Simulation summary

a-InGaZnO4 model prepared by cooling at 3 K/ps, O atom (bonded to 1 In and 2 Ga; 3.56 Å from the defect) at an O vacancy holding one H (charge -1; as H on metal; the missing O was bonded to 1 In, 1 Ga and 2 Zn; nearest metals Zn at 1.6 Å, Zn at 1.9 Å, Ga at 2.2 Å, In at 2.6 Å and Ga at 3.0 Å) | LAK on r2SCAN geometries (remark: such values missed their lab check; a learned potential made the glass; metals trap two of the electrons, and in HSE06 such forms are almost never as stable as charge +1; the sign means little, as η is near 1) | ¹⁷O quadrupole coupling C_Q (eQV_zz/h): -2.33 MHz